Calculated properties

r2SCAN+rVV10 with HSE06 band edges predicts that N on Se's site in CsGaSe3 (P21/c) (site 4e at 0.05 0.68 0.86, in the growth that favours it most) has a ΔEf(q = +1) with the Fermi energy at the VBM of 3.47 eV, a ΔEf(q = 0) with the Fermi energy at the VBM of 3.45 eV and a ΔEf(q = -1) with the Fermi energy at the VBM of 5.07 eV.